Computed values

Q: What does HSE06 give for a beryllium substitutional on silicon (Be_Si) in 4H-CSi (space group P63mc) (4H polytype, charge 0, spin 1, on the hexagonal site of Si, about Cs symmetry, nucleus: Si with 4 C at 1.87 to 1.89 Å, 1.87 Å from the atom with the most spin, mean of 2 alike) (remark: the isotropic part lacks core polarization)?
A: The principal ²⁹Si hyperfine value (smallest in size) is 11.3 MHz, the principal ²⁹Si hyperfine value (middle in size) is 11.5 MHz and the principal ²⁹Si hyperfine value (largest in size) is 12.1 MHz.